Simulation summary

Formula & Space group & Theory & Energy of mixing from Al4CO4 and Ga4CO4 in the Cmc21 structure [meV/atom] \\
\hline
Al$_{5}$Ga$_{3}$C$_{2}$O$_{8}$ & P1, No. 1 & GGA-PBEsol & 2.102 \\